Computed values

Compound  Case  Theory  Remark  Result
amorphous In-Ga-Zn-O (In:Ga:Zn = 3:2:1)  Ga atom (bonded to 4 O; 3.13 Å from the defect) at an O vacancy with one H 2.9 Å away (charge -1; as H on metal; the missing O was bonded to 1 In, 1 Ga and 2 Zn; the metals nearest to the vacant site are Ga at 1.7 Å, In at 1.9 Å, Zn at 2.2 Å, Zn at 2.3 Å and In at 3.6 Å)  HSE06 on r2SCAN geometries  such values missed their lab check; a learned potential made the glass; it may ionize in a larger cell; metals trap two of the electrons, and in HSE06 such forms are almost never as stable as charge +1; the sign means little, as η is near 1  ⁷¹Ga QCC (C_Q) 16.3 MHz
non-crystalline Ga-Zn oxide of metal composition Ga:Zn = 2:1  Ga atom (bonded to 5 O; 3.98 Å from the defect) at an O vacancy (charge +2; the missing O was bonded to 3 Ga; nearest metals Ga at 2.5 Å, Ga at 3.3 Å, Zn at 3.3 Å, Zn at 3.4 Å and Ga at 3.5 Å)  HSE06 on r2SCAN geometries  such values missed their lab check; a learned potential made the glass; includes a lasting rearrangement of the glass  ⁷¹Ga QCC (C_Q) 21.5 MHz
amorphous InGaZnO4 (cooled at 3 K/ps)  Ga atom (bonded to 4 O; 2.44 Å from the defect) at interstitial H (charge -1; as a hydroxyl; nearest metals Ga at 2.4 Å, Ga at 2.4 Å, Zn at 2.6 Å, Ga at 3.2 Å and Ga at 3.3 Å)  LAK on r2SCAN geometries  such values missed their lab check; a learned potential made the glass; it may ionize in a larger cell; metals trap two of the electrons, and in HSE06 such forms are almost never as stable as charge +1  ⁷¹Ga QCC (C_Q) 19.5 MHz
amorphous In-Ga-Zn-O (In:Ga:Zn = 2:3:1)  Ga atom (bonded to 4 O; 3.06 Å from the defect) at interstitial H (charge -1; as H on metal; nearest metals Ga at 1.7 Å, Zn at 1.8 Å, Ga at 2.7 Å, Ga at 3.1 Å and In at 3.2 Å)  LAK on r2SCAN geometries  such values missed their lab check; a learned potential made the glass; usually not the lowest form at this charge  ⁷¹Ga QCC (C_Q) 24.3 MHz
amorphous Ga-Zn oxide (Ga:Zn = 1:1)  Ga atom (bonded to 4 O; 3.20 Å from the defect) at an O vacancy with one H 2.8 Å away (charge -1; as H on metal; the missing O was bonded to 2 Ga and 1 Zn; the metals nearest to the vacant site are Ga at 1.5 Å, Zn at 1.9 Å, Ga at 2.1 Å, Zn at 3.3 Å and Ga at 3.4 Å)  DFT-r2SCAN  such values missed their lab check; a learned potential made the glass; metals trap two of the electrons  ⁷¹Ga QCC (C_Q) -18.3 MHz; asymmetry η_Q of the quadrupole coupling tensor 0.23
amorphous Ga-Zn oxide (Ga:Zn = 5:1)  Ga atom (bonded to 4 O; 3.88 Å from the defect) at an O vacancy holding one H (charge +1; as H on metal; the missing O was bonded to 2 Ga and 1 Zn; nearest metals Ga at 1.7 Å, Zn at 2.0 Å, Ga at 2.5 Å, Ga at 2.8 Å and Ga at 3.2 Å)  DFT-r2SCAN  such values missed their lab check; a learned potential made the glass  ⁷¹Ga QCC (C_Q) -21.6 MHz; asymmetry η_Q of the quadrupole coupling tensor 0.42
non-crystalline In-Ga oxide of metal composition In:Ga = 1:5  Ga atom (bonded to 5 O at 1.88 to 2.02 Å) (the lower in coupling of 2 such), defect-free, melt-quenched sample 8  LAK on r2SCAN geometries  such values missed their lab check; a learned potential made the glass; the sign means little, as η is near 1  ⁷¹Ga QCC (C_Q) -7.0 MHz
amorphous In-Ga-Zn-O (In:Ga:Zn = 1:3:6)  Ga atom (bonded to 4 O; 2.80 Å from the defect) at interstitial H (charge -1; as a hydroxyl; nearest metals Zn at 2.4 Å, Ga at 2.4 Å, Ga at 2.6 Å, Ga at 2.8 Å and Zn at 3.1 Å)  DFT-r2SCAN  such values missed their lab check; a learned potential made the glass; metals trap two of the electrons, and in HSE06 such forms are almost never as stable as charge +1  ⁷¹Ga QCC (C_Q) -18.5 MHz; asymmetry η_Q of the quadrupole coupling tensor 0.35
amorphous-phase Ga2O3  Ga atom (neighbours O at 1.79, 1.88 and 1.88 Å; H at 1.62 Å; nearest metal Ga at 3.09 Å; 1.62 Å from the defect) at an O vacancy holding one H (charge +1; as H on metal; the missing O was bonded to 3 Ga; nearest metals Ga at 1.9 Å, Ga at 2.0 Å, Ga at 2.4 Å, Ga at 2.8 Å and Ga at 3.6 Å)  HSE06 on r2SCAN geometries  such values missed their lab check; a learned potential made the glass; the sign means little, as η is near 1  ⁷¹Ga QCC (C_Q) 18.0 MHz; asymmetry η_Q of the quadrupole coupling tensor 0.92
amorphous In-Ga-Zn-O (In:Ga:Zn = 2:1:3)  Ga atom (bonded to 4 O; 2.98 Å from the defect) at interstitial H (charge -1; as H on metal; nearest metals Zn at 1.7 Å, Ga at 1.8 Å, In at 2.6 Å, Ga at 3.0 Å and Zn at 3.0 Å)  DFT-r2SCAN  such values missed their lab check; a learned potential made the glass; usually not the lowest form at this charge  ⁷¹Ga QCC (C_Q) 13.9 MHz; asymmetry η_Q of the quadrupole coupling tensor 0.76
amorphous In-Ga-Zn-O (In:Ga:Zn = 1:2:1)  Ga atom (bonded to 4 O; 3.89 Å from the defect) at interstitial H (charge -1; as H on metal; nearest metals Ga at 1.6 Å, Zn at 2.1 Å, In at 2.8 Å, Zn at 3.0 Å and Zn at 3.2 Å)  LAK on r2SCAN geometries  such values missed their lab check; a learned potential made the glass; usually not the lowest form at this charge  ⁷¹Ga QCC (C_Q) -19.4 MHz
amorphous In-Ga oxide (In:Ga = 1:2)  Ga atom (with a share of the trapped electrons; neighbours O at 1.86, 1.88 and 1.90 Å; nearest metal In at 2.50 Å; 2.56 Å from the defect) at interstitial H (charge -1; as a hydroxyl; nearest metals Ga at 2.3 Å, Ga at 2.4 Å, Ga at 2.6 Å, Ga at 3.0 Å and In at 3.3 Å)  HSE06 on r2SCAN geometries  such values missed their lab check; a learned potential made the glass; metals trap two of the electrons, and in HSE06 such forms are almost never as stable as charge +1  ⁷¹Ga QCC (C_Q) 14.2 MHz; asymmetry η_Q of the quadrupole coupling tensor 0.80
non-crystalline Ga-Zn oxide of metal composition Ga:Zn = 1:2  Ga atom (bonded to 4 O; 2.92 Å from the defect) at interstitial H (charge +1; as a hydroxyl; nearest metals Zn at 2.4 Å, Ga at 2.4 Å, Zn at 2.5 Å, Zn at 2.7 Å and Ga at 2.9 Å)  LAK on r2SCAN geometries  such values missed their lab check; a learned potential made the glass  ⁷¹Ga QCC (C_Q) -12.6 MHz
amorphous In-Ga-Zn-O (In:Ga:Zn = 1:4:1)  Ga atom (with a share of the trapped electrons; neighbours O at 1.88, 1.92 and 1.94 Å; nearest metal Ga at 2.56 Å; 1.84 Å from the defect) at an O vacancy holding one H (charge -1; as H on metal; the missing O was bonded to 3 Ga and 1 Zn; nearest metals Ga at 1.5 Å, Ga at 1.8 Å, Zn at 2.2 Å, Ga at 2.4 Å and Zn at 3.4 Å)  HSE06 on r2SCAN geometries  such values missed their lab check; a learned potential made the glass; it may ionize in a larger cell; metals trap two of the electrons, and in HSE06 such forms are almost never as stable as charge +1  ⁷¹Ga QCC (C_Q) 27.0 MHz; asymmetry η_Q of the quadrupole coupling tensor 0.57
amorphous In-Ga-Zn-O (In:Ga:Zn = 1:3:2)  Ga atom (bonded to 4 O at 1.83 to 1.91 Å), defect-free, melt-quenched sample 6  r2SCAN with semicore states  such values missed their lab check; a learned potential made the glass  ⁷¹Ga QCC (C_Q) 22.3 MHz
amorphous In-Ga-Zn oxide (In:Ga:Zn = 1:1:4)  Ga atom (bonded to 4 O; 3.47 Å from the defect) at an O vacancy (charge 0; the missing O was bonded to 4 Zn; nearest metals Zn at 1.6 Å, Zn at 1.7 Å, Zn at 1.8 Å, Zn at 1.8 Å and Ga at 3.5 Å)  HSE06 on r2SCAN geometries  such values missed their lab check; a learned potential made the glass  ⁷¹Ga QCC (C_Q) -9.9 MHz